Simulation summary

At the DFT (r2SCAN) level, La₃Au₇Ge₄ [C2/m] shows a La 5d PDOS at EF (states/eV/La atom) of 0.56, a La 4f PDOS at EF (states/eV/La atom) of 0.081, an Au 5d PDOS at EF (states/eV/Au atom) of 0.086, a Ge 4s PDOS at EF (states/eV/Ge atom) of 0.031 and a Ge 4p PDOS at EF (states/eV/Ge atom) of 0.37.
At the DFT (r2SCAN) level, TiAgAuIn [I4̄m2] shows a Ti 3d PDOS at EF (states/eV/Ti atom) of 1.15, an Ag 4d PDOS at EF (states/eV/Ag atom) of 0.037, an Au 5d PDOS at EF (states/eV/Au atom) of 0.11, an In 5s PDOS at EF (states/eV/In atom) of 0.014 and an In 5p PDOS at EF (states/eV/In atom) of 0.21.
According to r²SCAN+rVV10, Y₅SnTe₄ [I4/m] has an Y 4d PDOS at EF (states/eV/Y atom) of 0.73, a Sn 5s PDOS at EF (states/eV/Sn atom) of 0.006, a Sn 5p PDOS at EF (states/eV/Sn atom) of 0.14, a Te 5s PDOS at EF (states/eV/Te atom) of 0.006 and a Te 5p PDOS at EF (states/eV/Te atom) of 0.073.
At the DFT (r2SCAN) level, Nb₃B₂ [P4/mbm] shows a Nb 4d PDOS at EF (states/eV/Nb atom) of 0.35 and a B 2p PDOS at EF (states/eV/B atom) of 0.083.
At the DFT (r2SCAN) level, Ti₄CN [P2₁/c] shows a Ti 3d PDOS at EF (states/eV/Ti atom) of 0.72, a C 2p PDOS at EF (states/eV/C atom) of 0.056 and a N 2p PDOS at EF (states/eV/N atom) of 0.042.
According to r²SCAN+rVV10, SrCuSb [P-6m2] has a Sr 4d PDOS at EF (states/eV/Sr atom) of 0.29, a Cu 3d PDOS at EF (states/eV/Cu atom) of 0.044, a Sb 5s PDOS at EF (states/eV/Sb atom) of 0.003 and a Sb 5p PDOS at EF (states/eV/Sb atom) of 0.13.
According to DFT (r2SCAN), Pd₅InSi [P4/mmm] has a Pd 4d PDOS at EF (states/eV/Pd atom) of 0.16, an In 5s PDOS at EF (states/eV/In atom) of 0.14, an In 5p PDOS at EF (states/eV/In atom) of 0.21 and a Si 3p PDOS at EF (states/eV/Si atom) of 0.38.
At the DFT (r2SCAN) level, Cs₂Tl₃Pb [C2/c] shows a Tl 6s PDOS at EF (states/eV/Tl atom) of 0.029, a Tl 6p PDOS at EF (states/eV/Tl atom) of 0.45, a Pb 6s PDOS at EF (states/eV/Pb atom) of 0.021 and a Pb 6p PDOS at EF (states/eV/Pb atom) of 0.51.
At the DFT (r2SCAN) level, Cu12Au3Ga [P4/mmm] shows a Cu 3d PDOS at EF (states/eV/Cu atom) of 0.10, an Au 5d PDOS at EF (states/eV/Au atom) of 0.087, a Ga 4s PDOS at EF (states/eV/Ga atom) of 0.12 and a Ga 4p PDOS at EF (states/eV/Ga atom) of 0.44.
At the DFT (r2SCAN) level, YNiGe2 [Cmcm] shows an Y 4d PDOS at EF (states/eV/Y atom) of 0.47, a Ni 3d PDOS at EF (states/eV/Ni atom) of 0.45, a Ge 4s PDOS at EF (states/eV/Ge atom) of 0.057 and a Ge 4p PDOS at EF (states/eV/Ge atom) of 0.23.
At the DFT (r2SCAN) level, PdSiP [C2/m] shows a Pd 4d PDOS at EF (states/eV/Pd atom) of 0.054, a Si 3p PDOS at EF (states/eV/Si atom) of 0.048 and a P 3p PDOS at EF (states/eV/P atom) of 0.11.
At the DFT (r2SCAN) level, Fe₄NiPd₁₅ [P4/mmm] shows a Fe 3d PDOS at EF (states/eV/Fe atom) of 0.39, a Ni 3d PDOS at EF (states/eV/Ni atom) of 1.44 and a Pd 4d PDOS at EF (states/eV/Pd atom) of 0.53.
According to DFT (r2SCAN), Ca₂PdSn₃ [Cm] has a Ca 3d PDOS at EF (states/eV/Ca atom) of 0.27, a Pd 4d PDOS at EF (states/eV/Pd atom) of 0.15, a Sn 5s PDOS at EF (states/eV/Sn atom) of 0.055 and a Sn 5p PDOS at EF (states/eV/Sn atom) of 0.36.
At the DFT (r2SCAN) level, Pd2Zn3Al [C2/c] shows a Pd 4d PDOS at EF (states/eV/Pd atom) of 0.14, a Zn 3d PDOS at EF (states/eV/Zn atom) of 0.006 and an Al 3p PDOS at EF (states/eV/Al atom) of 0.32.
According to DFT (r2SCAN), Sc₄AuSiC₂ [P6̄m2] has a Sc 3d PDOS at EF (states/eV/Sc atom) of 0.71, an Au 5d PDOS at EF (states/eV/Au atom) of 0.034, a Si 3p PDOS at EF (states/eV/Si atom) of 0.29 and a C 2p PDOS at EF (states/eV/C atom) of 0.055.
According to DFT (r2SCAN), BaAuZn₂Sn [I4mm] has a Ba 5d PDOS at EF (states/eV/Ba atom) of 0.60, an Au 5d PDOS at EF (states/eV/Au atom) of 0.063, a Zn 3d PDOS at EF (states/eV/Zn atom) of 0.006, a Sn 5s PDOS at EF (states/eV/Sn atom) of 0.033 and a Sn 5p PDOS at EF (states/eV/Sn atom) of 0.42.
According to r²SCAN+rVV10, InTi₄Te₈ [R3̄m] has an In 5s PDOS at EF (states/eV/In atom) of 0.066, an In 5p PDOS at EF (states/eV/In atom) of 0.046, a Ti 3d PDOS at EF (states/eV/Ti atom) of 1.14, a Te 5s PDOS at EF (states/eV/Te atom) of 0.007 and a Te 5p PDOS at EF (states/eV/Te atom) of 0.11.
At the DFT (r2SCAN) level, ZrCrAl5 [P4/mmm] shows a Zr 4d PDOS at EF (states/eV/Zr atom) of 0.63, a Cr 3d PDOS at EF (states/eV/Cr atom) of 0.71 and an Al 3p PDOS at EF (states/eV/Al atom) of 0.19.
At the DFT (r2SCAN) level, WCr₄Ru [F4̄3m] shows a W 5d PDOS at EF (states/eV/W atom) of 0.76, a Cr 3d PDOS at EF (states/eV/Cr atom) of 0.74 and a Ru 4d PDOS at EF (states/eV/Ru atom) of 1.00.
According to DFT (r2SCAN), Hf3PdPt2Zn2Al [Amm2] has a Hf 5d PDOS at EF (states/eV/Hf atom) of 0.70, a Pd 4d PDOS at EF (states/eV/Pd atom) of 0.14, a Pt 5d PDOS at EF (states/eV/Pt atom) of 0.15, a Zn 3d PDOS at EF (states/eV/Zn atom) of 0.008 and an Al 3p PDOS at EF (states/eV/Al atom) of 0.41.
At the DFT (r2SCAN) level, antiperovskite Mn3CuN [Pm-3m] shows a Mn 3d PDOS at EF (states/eV/Mn atom) of 0.33, a Cu 3d PDOS at EF (states/eV/Cu atom) of 0.076 and a N 2p PDOS at EF (states/eV/N atom) of 0.13.
At the DFT (r2SCAN) level, CaLaNi₆Pt₂B₂ [P6/mmm] shows a Ca 3d PDOS at EF (states/eV/Ca atom) of 0.18, a La 5d PDOS at EF (states/eV/La atom) of 0.26, a La 4f PDOS at EF (states/eV/La atom) of 0.027, a Ni 3d PDOS at EF (states/eV/Ni atom) of 0.32, a Pt 5d PDOS at EF (states/eV/Pt atom) of 0.34 and a B 2p PDOS at EF (states/eV/B atom) of 0.20.
At the DFT (r2SCAN) level, YCo₂GeSi [I4mm] shows an Y 4d PDOS at EF (states/eV/Y atom) of 0.44, a Co 3d PDOS at EF (states/eV/Co atom) of 0.62, a Ge 4s PDOS at EF (states/eV/Ge atom) of 0.017, a Ge 4p PDOS at EF (states/eV/Ge atom) of 0.19 and a Si 3p PDOS at EF (states/eV/Si atom) of 0.15.
At the DFT (r2SCAN) level, FeNi₄Al₅ [P4/mmm] shows a Fe 3d PDOS at EF (states/eV/Fe atom) of 0.80, a Ni 3d PDOS at EF (states/eV/Ni atom) of 0.43 and an Al 3p PDOS at EF (states/eV/Al atom) of 0.20.